Q: What does PBEsol on rescaled r2SCAN geometries give for the Zr-Cl pair (Zr on Cu's site and Cl on Cu's site) in Cu [Fm-3m] (108-site supercell, 2.56 Å apart, on lattice sites 2.53 Å apart, sharing 2 host neighbours) (remark: the same calculation in r2SCAN missed its lab check on indium's pairs in Cu and Ag)?
A: The E_b (positive if bound) is 0.336 eV.

Task: estimate the r2SCAN result for a pair of substitutional silicon (replacing ruthenium) and interstitial carbon atoms in Ru (elemental ruthenium) [P6_3/mmc, #194] (96-site supercell, 4.50 Å apart, sharing 1 host neighbour, C beside 6 Ru) (remark: not checked against measurements; the interaction reaches far, so further shells and periodic images may matter).
Answer: E_b (positive if bound) 0.133 eV

Task: estimate the RPBE on rescaled r2SCAN geometries result for the complex of substitutional Cl_Mo with off-centre F_Mo in Mo (molybdenum) [Im-3m, #229] (108-site supercell, 2.41 Å apart, on lattice sites 2.73 Å apart, sharing no host neighbours, F beside 4 Mo) (remark: the same calculation in r2SCAN missed its lab check on indium's pairs in Cu and Ag; may include binding to the vacancy beside F; the interaction reaches far, so further shells and periodic images may matter).
Answer: E_b (positive if bound) 1.593 eV